Computed values

amorphous-phase Ga2O3, Ga atom (bonded to 4 O; 3.34 Å from the defect) at interstitial H (charge +1; as a hydroxyl; nearest metals Ga at 2.4 Å, Ga at 2.4 Å, Ga at 2.8 Å, Ga at 3.0 Å and Ga at 3.3 Å)
functional: r2SCAN
remark: not checked against measurements; a learned potential made the glass; without the cell's charged background, about 0.2 eV higher per unit of positive charge; with the core hole its sign may differ
initial-state chemical shift of the Ga 1s binding energy from its mean in the defect-free film: 0.23 eV
initial-state gallium 1s core-electron binding energy minus that of the same atom without the defect: 0.10 eV